According to HSE03, the (010) SnGeSiN4 surface [P2_1/m, #11] (7.9 Å thick film) has a computed smallest direct gap of 0.922 eV.
According to HSE06@PBE, AlGaAsSb [R3m, #160] has a computed smallest direct gap of 0.822 eV.